Simulation summary

formula  symmetry  system  method  result
CaMgH4 (calcium magnesium hydride)  #11  -  DFT-PBE  volume 11 Å3/atom
LaPd2Ge2 (lanthanum palladium germanide)  #139  (100) slab, 8.8 Å thick film  DFT-r2SCAN  E_vac − EF 4.0 eV
GeO8Si2Sn  #47  -  DFT-PBE  electron band mass 0.26 m_0
NaLi3Al4O8  C2  -  DFT-PBEsol  hole conductivity effective mass (directional harmonic mean) 2.661 m_0; isotropic shear modulus μ (Hill approximation) 45.28 GPa; Young's modulus E in the Hill approximation 116.5 GPa; Γ-point frequency of the computational cell's topmost phonon branch 853.9 cm⁻¹; ΔE_mix vs. P41212 LiAlO2 and P41212 NaAlO2 21.36 meV per atom; Poisson's ratio νH in the Hill approximation 0.286
ordered In0.5Ga0.5Se  #8  2D form, N = 2 layers  HSE03  theoretical band-gap energy 1.8 eV
NbP  I41md  (110) surface, 3.5 Å film  DFT-PBEsol  surface energy per unit area 2.4 J m-2
CdSeTeZn  #156  neutral Se monovacancy (VSe), 36 atoms per supercell  DFT-HSE06  theoretical largest Eg near the Fermi energy 1.952 eV; theoretical gap between the highest occupied and lowest unoccupied levels 1.952 eV
delta-NbNi3  -  Fe atom occupying a Nb lattice site (FeNb), 1 out of 8  optB88-vdW  mean density of states in a window of roughly ±0.4 eV centred on EF 0.717 states/eV per atom; spin polarization near EF -4.21 %; M_tot per cell 3.4 μB; largest local spin magnetic moment μ_spin 2.697 μB